Calculated properties

When SiMe2(NMe2)2 adsorbed on fluorinated rutile TiO2(110), with 5.2 terminal F and 5.2 bridging F per nm² (coverage 0.87 per nm², intact) is calculated with r2SCAN+rVV10 (remark: the gap nearly closes, so it's sensitive to the cell and method; the surface is metastable, as it has a lower form), the smallest interatomic distance between non-bonded adsorbate H and surface Ti atoms is 3.31 Å, the largest Δr(Si–N) upon adsorption is 0.024 Å and the largest Δr(Si–C) upon adsorption is -0.018 Å.